compound  symmetry  case  theory  energy of a vacancy of C with the RPA's correction [eV]
Ta2NbC3  Immm  neutral C vacancy  r²SCAN with the RPA's correction  0.71
tetragonal ScCoC2  P4/nmm, No. 129  neutral missing C atom  r²SCAN with the RPA's correction  0.56